DFT results

Within r2SCAN, orthorhombic MnRbKF5 (Pmmm) is found to have a calculated band gap of 0.53 eV.

Within PBEsol, the (100) surface of TiVGe (Pnma) (6.6 Å film) is found to have a calculated band gap of 0.00 eV.